YLuN2 (space group P-3m1), +1.2% biaxial strain in the (0001) plane by PET-MAD-S 1.6 (machine-learned potential) → energy relative to the unstrained cell 4.532 meV/atom, mean in-plane stress, positive in tension 4.266 GPa
tetragonal Mg5PdIn2 (space group I4/mmm), (001)-plane biaxial strain: +1% by mBEEF → energy relative to the unstrained cell 0.934 meV/atom, mean in-plane stress, positive in tension 0.828 GPa
trigonal Pb5SnSe6 (space group P-3m1), [0001] axis strained uniaxially by +2% by SG4 → energy relative to the unstrained cell 1.579 meV/atom, uniaxial stress, positive in tension 0.935 GPa
trigonal NbMo3Se7Te (space group P3m1), under biaxial strain of +2% in the (0001) plane, other dimensions fixed by rev-vdW-DF2 → energy relative to the unstrained cell 9.931 meV/atom, mean in-plane stress, positive in tension 3.753 GPa